[r2SCAN] Na₂C₂O₄ (Fddd): formation energy = -1.6 eV/atom; vs experimental value: Na2C2O4 (P21/c): formation enthalpy = -1318 kJ/mol (298 K)
[r2SCAN+rVV10 with independent particles and r2SCAN+rVV10's gap] Cd₂OBr₂ (P3m1): ε∞ (IPA) = 4.85, spread of the absorption onset energy E_onset between polarisations = 0.31 eV
[r2SCAN, from the optical spectrum] Sc4Pt3 (P4/mmm): intraband plasma energy ħω_p = 4.30 eV
[r2SCAN] LiMgSCl (Pmc2₁): mean atomic volume = 22 A^3/atom
[HSE06] InTeCl (Pnnm): calculated smallest valence-to-conduction band separation at the same k-point = 2.45 eV
[r2SCAN] BaRhH2 (P4/mmm): room-temperature resistivity = 6 micro-ohm cm
[r2SCAN with independent particles and HSE06's gap, at 589 nm] CaAs₂O₆ (P3̄1m): birefringence Δn at 589 nm for a photon energy below the direct gap = 0.057, sub-direct-gap refractive index n(589 nm) = 1.83
[r2SCAN] NbC (P6₃/mmc): formation energy = -0.6 eV/atom; vs experimental value: NbC (NaCl type, Fm-3m): formation enthalpy = -139.8 kJ/mol
[r2SCAN] Cs4MgC16 (P-3m1): lowest plasma energy Ep over electric-field directions = 0.62 eV, solar absorptance αs (flat surface) = 54 %, localized surface plasmon resonance quality factor −ε1/ε2 at 633 nm = 0.12, spectral reflectance at 633 nm = 25 %, visible light transmittance of a film 10 nm thick = 81 %, polarization-dependent reflectance difference (633 nm) = 31 points
[r2SCAN+rVV10] RbBi3O4Cl2 (P4/mmm): frequency of the lowest-lying optical mode = 40 cm^-1, highest Γ-point phonon frequency including LO–TO splitting = 516 cm^-1, summed width of the hyperbolic frequency windows = 264 cm^-1
[r2SCAN] CaBeSiO₄ (I4̄): high-frequency dielectric constant ε∞ (r2SCAN) = 2.76
[r2SCAN] LuScS₂ (P6₃/mmc): net magnetic moment μ = 0.0 Bohr magnetons per atom